NaGeTaO5 (space group C2/c), neutral V_{Na}, Na-rich | r2SCAN | formation energy before relaxation: 5.97 eV | ΔM_tot: 1 μ_B